We ran HSE06+D3(BJ)//r²SCAN+rVV10 on an adsorbed Rh monomer on fully Cl-capped Si(111) (one Cl per topmost Si) (remark: the same calculation in r2SCAN+rVV10 missed its lab check on metal adatoms; the adatom is metastable, as it's lower once it enters or rearranges the surface; it lies within the top layers, so is no ordinary adatom; may depend on the cell and k-mesh) and found that its adsorption energy referenced to the isolated gas-phase atom (negative if bound) is -4.257 eV.
We ran detailed balance with unit sticking on rev-vdW-DF2 on (CH₃)₃CNH₂_ads on ruthenium (0001) (remark: this method missed its lab check on binding energies) and found that its log10 of the desorption rate constant in s⁻¹ at 200 °C is 2.4, its log10 of the desorption rate constant in s⁻¹ at 300 °C is 4.9 and its log10 of the desorption rate constant in s⁻¹ at 400 °C is 6.7.
When Se on N's site at the prismatic stacking fault on (11-20) in gallium nitride (GaN) in P6₃mc (with a shift of 1/2[1-101], charge +1) is calculated with PBEsol on r²SCAN geometries (remark: not checked against measurements), the ΔE_seg (site adjacent to the fault plane, nearest position, negative = segregation favored) is -0.471 eV.
When (tert-butyl)phosphine adsorbed on amorphous HfO₂ surface bearing 6.7 OH groups per nm² (1.19 nm² cell) is calculated with rev-vdW-DF2//r²SCAN+rVV10 (remark: not checked against measurements; one patch of a glass that a learned potential made), the non-dissociative adsorption energy (negative if bound) is -0.88 eV.
When the etch step (*N)2(*NH)Zr(NH2) + HF(g) → (*N)2(*NH)ZrF + NH3(g) (HF replacing NH2; Zr in place of the reacting Si atom; the site also has a dative bond to *NH) on β-Si3N4(0001) with 6.0 NH2 and 6.0 NH per nm² (1.50 nm² cell) is calculated with r²SCAN+rVV10 (remark: the saddle covers only a later part of the step; the saddle may be that of another motion; charges from the smooth valence density), the QTAIM charge of the reacting Zr atom in the transition state is 2.49 e, the QTAIM charge of the reacting N atom in the transition state is -1.32 e, the QTAIM charge of the reacting F atom in the transition state is -0.78 e and the QTAIM charge of the reacting H atom in the transition state is 0.49 e.
When the band of the Si-O stretch of OH bonded to Si (mixed with the motion of the slab's own bonds; one mode per cell) at the reacting site after the step O-HfCl3* + NH3 → O-HfCl2(NH2)* + HCl (earlier: HfCl4 binds at O-H and loses Cl as HCl) on low-cristobalite SiO₂(101) (single-silanol coverage: 4.9 nm⁻²) (1.6 nm² cell) is calculated with DFT (PBEsol) (remark: such values missed their lab check in r2SCAN+rVV10; the product may have lower forms), the vibrational frequency in the harmonic approximation is 958 1/cm.
We ran r2SCAN meta-GGA on a H–C defect pair (Hᵢ–C_O) in alpha-Al₂O₃ in R-3c (charge +1, C1 symmetry, local vibrational mode: the 2nd highest of 3, a bend or wag of H across its bond to C) and found that its vibrational frequency in the harmonic approximation is 1238 1/cm and its harmonic wavenumber with deuterium substituted for the hydrogen atom of the defect is 920 1/cm.
We ran HSE06 hybrid DFT on W on In's site next to a vacancy of Ga in InGaZnO4 in P2/m (Ga and Zn ordered in rows, charge +1, spin 1/2, on the In site with 6 O at a mean 2.19 Å, about C1 symmetry, nucleus: Ga with 5 O at 1.81 to 2.15 Å, 2.15 Å from the atom with the most spin) (remark: not fully relaxed; the isotropic part lacks core polarization) and found that its ⁶⁹Ga isotropic hyperfine coupling is -46.9 MHz and its axial hyperfine coupling constant b of ⁶⁹Ga (with A∥ = a + 2b) is -0.80 MHz.